tetragonal silver thiogallate / GGA-PBE / lowest zone-center optical phonon frequency (negative if imaginary) 35.24 1/cm
CdSb-type zinc monoantimonide, ε_[100] = +2%, uniaxial / r²SCAN / lowest zone-center optical phonon frequency (negative if imaginary) 41.68 1/cm